| formula | system | functional | remark | result |
|---|---|---|---|---|
| amorphous SiO2 with 4.1 OH per nm², carrying the product of O-H* + Mo(C6H6)2 → O-Mo(C6H6)(C6H6·H)* | reaction Mo(C6H6)(C6H6·H)* + H2 → MoH(C6H6)(C6H6·H)* + H* (with that H on an atom that held the fragment, and then MoC12H14 leaves to the gas), 1.45 nm² supercell, gas pressure 10 Pa | transition-state theory on r2SCAN+rVV10 | not checked against measurements; a lower path may exist; one patch of a glass that a learned potential made; the precursor's own reaction is doubtful; the slab has a lower form; with estimated vibrations | Arrhenius parameter Ea for the rate constant from the adsorbed state at 250 °C 0.69 eV; log10 of the prefactor of the reaction from the adsorbed state in s⁻¹ at 250 °C 11.7; log10(k/s⁻¹) from the adsorbed state at 250 °C 5.1; log10 of the backward rate constant (s⁻¹) at 250 °C 6.6; base-10 logarithm of the reactive sticking coefficient, 250 °C -8.3 |
| clean (111) surface of copper | reaction Ru(EtCp)2 → C14H17Ru* + H* (by C-H scission; Ru(EtCp)2 = bis(ethylcyclopentadienyl)ruthenium) at a full inhibitor layer of benzotriazole (bound by benzotriazole → C6H4N3* + ½ H2; 4.7 per nm²), less one molecule per cell,, 1.48 nm² supercell, gas pressure 10 Pa | transition-state theory on r2SCAN+rVV10 | not checked against measurements; the inhibitors move aside, over an unknown barrier; with estimated vibrations | Arrhenius parameter Ea for the rate constant from the adsorbed state at 250 °C 2.47 eV; log10 of the prefactor of the reaction from the adsorbed state in s⁻¹ at 250 °C 13.9; log10(k/s⁻¹) from the adsorbed state at 250 °C -10.0; log10 of the backward rate constant (s⁻¹) at 250 °C 8.0; base-10 logarithm of the reactive sticking coefficient, 250 °C -22.7 |
| clean (110) surface of molybdenum | reaction MoO2Cl2 → MoO2Cl* + Cl* at a full inhibitor layer of methoxytrimethylsilane (bound by SiMe3(OMe) → SiC4H11O* + ½ H2; 2.6 per nm²), 1.54 nm² supercell, gas pressure 10 Pa | transition-state theory on optB88-vdW//r2SCAN+rVV10 | not checked against measurements; an unconfirmed saddle; with estimated vibrations | Arrhenius parameter Ea for the rate constant from the adsorbed state at 400 °C 0.11 eV; log10(k/s⁻¹) from the adsorbed state at 400 °C 12.4; log10 of the backward rate constant (s⁻¹) at 400 °C 9.5; log10 of the site-normalised forward rate (s⁻¹) at 400 °C, reverse step neglected 4.2 |
| amorphous TiO2 with 4.1 OH per nm², carrying the product of O-H* + MoO2Cl2 → O-MoO2Cl* + HCl | reaction MoO2Cl* + H2 → MoHO2* + HCl, 1.46 nm² cell, gas at 10 Pa | transition-state theory on r2SCAN+rVV10 | not checked against measurements; one patch of a glass that a learned potential made; the precursor's own reaction is doubtful | Arrhenius parameter Ea for the rate constant from the adsorbed state at 250 °C 1.21 eV; log10 of the prefactor of the reaction from the adsorbed state in s⁻¹ at 250 °C 9.2; log10(k/s⁻¹) from the adsorbed state at 250 °C -2.5; log10 of the backward rate constant (s⁻¹) at 250 °C 7.8; Arrhenius activation energy for product desorption into the gas phase at 250 °C 0.37 eV; log10(A_des / s⁻¹) for the gaseous product at 250 °C 15.0 |
| amorphous HfO₂ surface bearing 6.7 OH groups per nm² | reaction [C6H5S]* + HfCl4 → Cl* + [C6H5S]HfCl3 at a full inhibitor layer of benzenethiol (bound by PhSH + OH* → C6H5S* + H2O; 4.2 per nm²), 1.19 nm² supercell, gas pressure 10 Pa | transition-state theory on r2SCAN+rVV10 | not checked against measurements; one patch of a glass that a learned potential made; other bonds change too; with estimated vibrations | Arrhenius parameter Ea for the rate constant from the adsorbed state at 250 °C 0.73 eV; log10 of the prefactor of the reaction from the adsorbed state in s⁻¹ at 250 °C 13.1; log10(k/s⁻¹) from the adsorbed state at 250 °C 6.0; base-10 logarithm of the reactive sticking coefficient, 250 °C -7.4 |
| bare TiN(100) slab | reaction Mo(NMe2)4 → C8H23MoN4* + H* (by C-H scission, on the surface's metal atoms; Mo(NMe2)4 = tetrakis(dimethylamido)molybdenum) at a full inhibitor layer of bis(dimethylamino)dimethylsilane (bound by SiMe2(NMe2)2 → SiC4H12N* + C2H6N*; 1.1 per nm²), 1.78 nm² supercell, gas pressure 10 Pa | transition-state theory on optB88-vdW//r2SCAN+rVV10 | not checked against measurements; its electronic state is in doubt; with estimated vibrations | Arrhenius parameter Ea for the rate constant from the adsorbed state at 250 °C 1.67 eV; log10(k/s⁻¹) from the adsorbed state at 250 °C -8.1; base-10 logarithm of the reactive sticking coefficient, 250 °C -19.0 |
| bare Ru(0001) | reaction HfCl4 → HfCl3* + Cl* at a full inhibitor layer of 1-hexyne (bound by BuCCH → C6H9* + ½ H2; 6.3 per nm²), less one molecule per cell,, 1.57 nm² cell, gas at 10 Pa | transition-state theory on r2SCAN+rVV10 | not checked against measurements; from a constrained structure, not a true saddle; the top may be a constrained point on the way into the layer; with estimated vibrations | Arrhenius parameter Ea for the rate constant from the adsorbed state at 250 °C 1.11 eV; log10 of the prefactor of the reaction from the adsorbed state in s⁻¹ at 250 °C 12.0; log10(k/s⁻¹) from the adsorbed state at 250 °C 1.3; log10 of the backward rate constant (s⁻¹) at 250 °C 12.3; log10 of the site-normalised forward rate (s⁻¹) at 250 °C, reverse step neglected -8.5 |
| amorphous Si₃N₄ film surface with NH₂ and NH site densities of 4.3 and 4.3 nm⁻², respectively | reaction N-H* + Hf(MeCp)2Me(OMe) → N-Hf(MeCp)2(OMe)* + CH4 (Hf(MeCp)2Me(OMe) = methoxo(methyl)bis(methylcyclopentadienyl)hafnium) at a full inhibitor layer of acetylacetone (enol) (bound by Hacac + NH2* → C5H7O2* + NH3; 3.4 per nm²), less one molecule per cell,, 1.16 nm² supercell, gas pressure 10 Pa | transition-state theory on HSE06-D3(BJ)//r2SCAN+rVV10 | not checked against measurements; an unconfirmed saddle; its edge-sharing tetrahedra may be unusually reactive; one patch of a glass that a learned potential made; the slab has a lower form; with estimated vibrations | Arrhenius parameter Ea for the rate constant from the adsorbed state at 250 °C 2.34 eV; log10(k/s⁻¹) from the adsorbed state at 250 °C -12.3; log10 of the backward rate constant (s⁻¹) at 250 °C 2.7; base-10 logarithm of the reactive sticking coefficient, 250 °C -23.1 |
| hydroxylated m-ZrO₂(1̄11) with 4.5 × 10¹⁴ bridging OH/cm² | reaction Ru(tmm)(CO)3 → Ru(tmm)(CO)2* + CO (Ru(tmm)(CO)3 = tricarbonyl(trimethylenemethane)ruthenium) at a full inhibitor layer of bis(dimethylamino)dimethylsilane (bound by SiMe2(NMe2)2 + H* → SiC4H12N* + C2H7N; 2.3 per nm²), less one molecule per cell,, 1.33 nm² supercell, gas pressure 10 Pa | transition-state theory on r2SCAN+rVV10 | not checked against measurements; an unconfirmed saddle; with estimated vibrations | Arrhenius parameter Ea for the rate constant from the adsorbed state at 250 °C 1.64 eV; log10 of the prefactor of the reaction from the adsorbed state in s⁻¹ at 250 °C 13.1; log10(k/s⁻¹) from the adsorbed state at 250 °C -2.7; log10 of the backward rate constant (s⁻¹) at 250 °C 8.6; base-10 logarithm of the reactive sticking coefficient, 250 °C -10.5 |
| amorphous Al₂O₃ surface bearing 7.2 OH groups per nm² | reaction [C4H10O3P]* + Mo(PhEt)2 → [C4H10O3P]Mo(PhEt)* + PhEt (Mo(PhEt)2 = bis(ethylbenzene)molybdenum) at a full inhibitor layer of butylphosphonic acid (bound by BuPO3H2 + OH* → PC4H10O3* + H2O; 5.4 per nm²), less one molecule per cell,, 1.11 nm² supercell, gas pressure 10 Pa | transition-state theory on r2SCAN+rVV10 | not checked against measurements; crowded by its periodic images; from a constrained structure, not a true saddle; one patch of a glass that a learned potential made; the products lie above the transition state; the reference layer relaxed to a lower form; the slab has a lower form; with estimated vibrations | Arrhenius parameter Ea for the rate constant from the adsorbed state at 250 °C 2.43 eV; log10 of the prefactor of the reaction from the adsorbed state in s⁻¹ at 250 °C 12.2; log10(k/s⁻¹) from the adsorbed state at 250 °C -11.2 |
| Cu native-oxide surrogate, Cu₂O(100) with 5.6 bridging OH per square nanometer | reaction [C4H9O3P]H* + HfCl4 → [C4H9O3P]HfCl3* + HCl at a full inhibitor layer of butylphosphonic acid (bound by BuPO3H2 + OH* → PC4H10O3* + H2O; 5.6 per nm²), 1.43 nm² supercell, gas pressure 10 Pa | transition-state theory on optB88-vdW//r2SCAN+rVV10 | not checked against measurements; from a constrained structure, not a true saddle; with estimated vibrations | Arrhenius parameter Ea for the rate constant from the adsorbed state at 250 °C 4.37 eV; log10(k/s⁻¹) from the adsorbed state at 250 °C -29.6; base-10 logarithm of the reactive sticking coefficient, 250 °C -43.1 |
| Ge(100)-(2×1), with one H on each dimer atom | reaction PH3 → PH2* + H*, 1.28 nm² cell, gas at 10 Pa | transition-state theory on HSE06-D3(BJ)//r2SCAN+rVV10 | r2SCAN+rVV10 missed its lab check on sticking probabilities | Arrhenius parameter Ea for the rate constant from the adsorbed state at 250 °C 1.37 eV; log10(k/s⁻¹) from the adsorbed state at 250 °C -1.6; log10 of the backward rate constant (s⁻¹) at 250 °C 0.3; log10 of the site-normalised forward rate (s⁻¹) at 250 °C, reverse step neglected -9.2 |
| clean (110) surface of tungsten | reaction HfCp2Cl2 → Hf(C5H5)2Cl* + Cl* (HfCp2Cl2 = dichlorobis(cyclopentadienyl)hafnium) at a full inhibitor layer of acetic acid (bound by AcOH → C2H3O2* + ½ H2; 7.4 per nm²), less one molecule per cell,, 1.48 nm² supercell, gas pressure 10 Pa | transition-state theory on optB88-vdW//r2SCAN+rVV10 | not checked against measurements; from a constrained structure, not a true saddle; the inhibitors move aside, over an unknown barrier; with estimated vibrations | Arrhenius parameter Ea for the rate constant from the adsorbed state at 250 °C 1.84 eV; log10(k/s⁻¹) from the adsorbed state at 250 °C -5.8; log10 of the site-normalised forward rate (s⁻¹) at 250 °C, reverse step neglected -15.0 |
| amorphous WO₃, OH coverage 4.1 nm⁻² (native WOx model) | reaction O-H* + MoO2Cl2 → O-MoO2Cl* + HCl at a full inhibitor layer of ethanol (bound by EtOH + OH* → C2H5O* + H2O; 3.4 per nm²), 1.46 nm² supercell, gas pressure 10 Pa | transition-state theory on optB88-vdW//r2SCAN+rVV10 | not checked against measurements; one patch of a glass that a learned potential made; with estimated vibrations | Arrhenius parameter Ea for the rate constant from the adsorbed state at 400 °C 1.05 eV; log10(k/s⁻¹) from the adsorbed state at 400 °C 5.4; log10 of the backward rate constant (s⁻¹) at 400 °C 10.4; base-10 logarithm of the reactive sticking coefficient, 400 °C -5.9 |
| amorphous Ta₂O₅ surface bearing 4.7 OH groups per nm² | reaction [C6H5N]H* + MoO2Cl2 → [C6H5N]MoOCl2(OH)* at a full inhibitor layer of aniline (bound by aniline + OH* → C6H6N* + H2O; 3.9 per nm²), 1.27 nm² supercell, gas pressure 10 Pa | transition-state theory on rev-vdW-DF2//r2SCAN+rVV10 | not checked against measurements; one patch of a glass that a learned potential made; the slab has a lower form; with estimated vibrations | Arrhenius parameter Ea for the rate constant from the adsorbed state at 400 °C 1.50 eV; log10(k/s⁻¹) from the adsorbed state at 400 °C -0.4; log10 of the backward rate constant (s⁻¹) at 400 °C 8.4; log10 of the site-normalised forward rate (s⁻¹) at 400 °C, reverse step neglected -10.5 |
| AlN(0001) with θ(NH₂) = 0.75 and θ(NH₃) = 0.25 per top-layer Al atom | reaction N-H* + Ru(acac)3 → N-Ru(acac)2* + Hacac (Ru(acac)3 = tris(acetylacetonato)ruthenium), 1.00 nm² supercell, gas pressure 10 Pa | transition-state theory on r2SCAN+rVV10 | this method missed its lab check on sticking probabilities; a higher saddle may lie on the way; crowded by its periodic images; the polar slab has an unscreened field | Arrhenius parameter Ea for the rate constant from the adsorbed state at 250 °C 1.22 eV; log10 of the prefactor of the reaction from the adsorbed state in s⁻¹ at 250 °C 11.9; log10(k/s⁻¹) from the adsorbed state at 250 °C 0.2; log10 of the backward rate constant (s⁻¹) at 250 °C 11.1; base-10 logarithm of the reactive sticking coefficient, 250 °C -12.7 |
| bare tetragonal W2N(001), of the β-Mo2N type | reaction MoO2Cl2 → MoO2Cl* + Cl*, 1.46 nm² supercell, gas pressure 10 Pa | transition-state theory on r2SCAN+rVV10 | this method missed its lab check on sticking probabilities; a lower path may exist; the slab has a lower form | Arrhenius parameter Ea for the rate constant from the adsorbed state at 250 °C 0.45 eV; log10 of the prefactor of the reaction from the adsorbed state in s⁻¹ at 250 °C 13.0; log10(k/s⁻¹) from the adsorbed state at 250 °C 8.6; log10 of the site-normalised forward rate (s⁻¹) at 250 °C, reverse step neglected 4.2 |